Simulation summary

Sc4Ni3Ru (#123) by r²SCAN => states at the Fermi level per eV per atom of its element (Sc 3d) 0.45, states at the Fermi level per eV per atom of its element (Ni 3d) 0.52, states at the Fermi level per eV per atom of its element (Ru 4d) 0.28
SrAuF6 (#2) by r²SCAN => electron density of states mass 21 m_e, effective density of conduction states at 300 K 2.5e+21 per cm³, distance to the next conduction band of its spin 0.13 eV, hole mass 12 m_e, hole density of states mass 17 m_e, effective density of valence states at 300 K 1.7e+21 per cm³
Ra3As2S8 (#164) by r²SCAN+rVV10 => hole mass (in the ab plane) 0.61 m_e
Ba3Cu9Zn2 (#71) by r²SCAN => states at the Fermi level 0.37 per eV per atom
Sr2Ag4BiSb3 (#115) by r²SCAN+rVV10 => reflectance (450 nm) 45 %, reflectance (550 nm) 38 %, reflectance (633 nm) 36 %, reflectance (650 nm) 34 %
CaLaFeWO6 (P1) by r²SCAN+U => electron mass (at 3° from [110]) 1.6 m_e, electron mass (at 6° from the normal to the ab plane) 8.6 m_e, electron mass (at 6° from [1−10]) 34 m_e
KSr2LaSe4 (#10) by r²SCAN+rVV10 => distance to the next valence band 0.00 eV
Mg5PtZn4 (#123) by r²SCAN => colour CIELAB (L*) 93, colour CIELAB (a*) 2, colour CIELAB (b*) 1, colour CIELAB (C*) 2
Mg2ScTaO6 (#146) by HSE06 => theoretical band gap 6.11 eV
Y8Rh3Pt2 (Cmmm) by r²SCAN => states at the Fermi level 0.84 per eV per atom
Tb(IO3)3 (#14) by HSE06 (remark: 4f levels left out) => theoretical least direct gap 5.06 eV, theoretical band gap with spin-orbit coupling 4.96 eV, theoretical least direct gap with spin-orbit coupling 4.97 eV
KPdPaSe3 (Cmcm) by r²SCAN+rVV10 => band centre from the valence band top (filled shells, Pa 5f) -1.57 eV, electrons per atom (filled shells, Se 4p) 4.4, band centre from the valence band top (filled shells, Se 4p) -3.18 eV
Y3IrO (#63) by r²SCAN => interband ε2 (3 eV) 9.8, interband ε2 (5 eV) 6.7
Pd9Bi2Sb (#123) by r²SCAN => electrons per atom (filled shells, Sb 5s) 1.6, band centre from the Fermi level (filled shells, Sb 5s) -10.19 eV, electrons per atom (filled shells, Sb 5p) 3.1, band centre from the Fermi level (filled shells, Sb 5p) -5.03 eV
Sr3SnBi3 (#62) by r²SCAN+rVV10 => mean Bader basin volume (Sr) 22.5 Å³, mean Bader basin volume (Sn) 31.7 Å³, mean Bader basin volume (Bi) 52.9 Å³
Na3Y2MnS6 (#12) by HSE06 => theoretical band gap 0.67 eV